First-principles data

(102)-oriented CuCd2InS4 surface in No. 121 / r2SCAN+rVV10 / E_surf: 0.6 J m-2
Sc2HfN2 in No. 166 / DFT-PBEsol / cell volume per atom: 14 Å3/atom
NaLiGa2Si4O12 in No. 5 / DFT (r2SCAN) / bulk modulus B: 128 GPa
P4ON6 in Pnnm / DFT (r2SCAN) (remark: with a line 85% as strong at 1175 cm⁻¹) / Raman shift of the strongest line from 700 to 1400 cm⁻¹: 783 cm-1
NiAsO3 in No. 162, temperature: 300 / r2SCAN+U (remark: without scattering by spins) / largest eigenvalue of κ_lat (r2SCAN+U, phonon BTE, T = 300 K): 21.25 W/(m K) / average κ_L at 300 K without isotope scattering (r2SCAN+U, phonon BTE): 19.25 W/(m K) / κ_ph,a (300 K, r2SCAN+U BTE): 21.25 W/(m K) / lattice thermal conductivity along the b axis at 300 K (BTE, r2SCAN+U): 21.25 W/(m K) / phonon thermal conductivity in the c direction at 300 K from the BTE with r2SCAN+U force constants: 14.74 W/(m K)
AgGa5Se8 in No. 111 / DD-RSH-CAM with spin-orbit coupling / calculated DD-RSH-CAM direct–fundamental gap difference E_g,dir − E_g: 0.17 eV
Li3Ni4TiO8 in C2/m / DFT (r2SCAN) / intermediate-to-maximum principal plasma frequency ratio: 0.71 / fraction of incident solar radiation absorbed by a flat surface: 81 % / visible light transmittance of a film 10 nm thick: 83 % / plasmonic quality factor −ε_1/ε_2 at 633 nm: 0.00 / reflectance (633 nm): 17 % / 633 nm reflectivity contrast between light polarizations: 2 points
ZrGeTe3 in No. 62 / G₀W₀@r2SCAN / G₀W₀ onset energy for fast impact ionization by hot electrons: 3.12 eV / calculated G₀W₀ bandgap E_g entering the impact ionisation rates: 0.31 eV / fast impact ionisation onset E_onset for holes (G₀W₀): 2.8 eV / G0W0 electron lifetime at 15 eV above the CBM: 0.44 fs
InAlN2 in I-42d, temperature: 300 / hybrid DFT (HSE06) / component of the lattice thermal conductivity tensor along c at 300 K (DFT-HSE06, BTE): 54.48 W/(m K)
Zn3Ta2O8 in C2/c / DFT (r2SCAN) / lattice thermal conductivity along the most conductive direction at 300 K (BTE, r2SCAN): 6.42 W/(m K)
Ba2ZnN2 in No. 139 / DFT (r2SCAN) / lattice thermal conductivity κ_a at 300 K from r2SCAN BTE calculations: 2.63 W/(m K) / BTE-calculated b-direction phonon thermal conductivity κ_ph at 300 K in r2SCAN: 2.63 W/(m K) / phonon thermal conductivity along the c axis at 300 K from r2SCAN Boltzmann transport calculations: 3.25 W/(m K) / phonon mean free path at 50% cumulative lattice thermal conductivity at 300 K (BTE, r2SCAN): 7.9 nm / lattice contribution to the thermal conductivity at 300 K (directional average, single isotope per element, r2SCAN + BTE): 2.85 W/(m K) / proportion of heat-carrying phonon scattering due to four-phonon interactions in an r2SCAN BTE calculation at 300 K: 15.0 %
(10-10)-oriented Ga(IO3)3 surface in No. 173 / DFT (r2SCAN) / E_surf: 0.5 J m-2
Ti6InBi in Pm-3, (321) surface / DFT (r2SCAN) / E_surf: 1.7 J m-2
BaHgO2 in R-3m / Boltzmann equation in r2SCAN / proportion of κ_L due to wave-like phonon tunnelling at 300 K (Boltzmann equation, r2SCAN): 1.64 % / lattice thermal conductivity anisotropy ratio κ_max/κ_min at 300 K (BTE, r2SCAN): 1.67 / minimum principal component of κ_ph(300 K) from the BTE at the r²SCAN level: 5.93 W/(m K) / r2SCAN BTE mode-averaged phonon linewidth normalized by frequency at 300 K: 3.51 % / isotropic average of the lattice thermal conductivity at 300 K at the r2SCAN level: 7.3 W/(m K)
LaMoO3 in No. 62, temperature: 300 / Boltzmann equation in r2SCAN+U / mean phonon Γ/ω (r2SCAN+U, 300 K): 2.2 % / coherence fraction κ_C/κ_L at 300 K (r2SCAN+U, BTE): 7.12 %
(110)-oriented In4GeSb2Te surface in No. 121 / DFT (r2SCAN) / E_surf: 0.5 J m-2
(0001)-oriented TiNb2C2 surface in No. 166 / DFT-PBEsol / WF: 4.7 eV
CaCoTi(AsO4)3 in No. 161 / r2SCAN+U / elastic shear modulus: 45 GPa / elastic modulus (E): 119 GPa
MgAl2SnN4 in No. 121 / hybrid DFT (HSE06) / calculated min. direct gap: 3.37 eV
Ta12WO33 in No. 5 / r2SCAN+rVV10 / cell volume per atom: 14 Å3/atom
KZrSnF7 in Pnma / PBE0, of the electrons alone, at long wavelengths / index of refraction (n): 1.514 / optical birefringence: 0.060
Cd2Ge2AsP3 in No. 5 / r2SCAN+rVV10 / net spin moment: 0.0 μB per atom
CuAu-ordered Ga2AsP in P-4m2 / DFT (r2SCAN) / crystal density: 4.75 g/cm³ / formation energy ΔE_cp relative to the most competing phases: 8 meV/atom / cohesive energy per atom: 3.47 eV per atom
Ti6IrGa in Pm-3, (110) surface / DFT (LDA) / WF: 3.5 eV